Ga₃Rh₄Nb [Pmma] was studied in r²SCAN, where its interband ε2 (3 eV) equals 19 and its interband ε2 (5 eV) equals 10.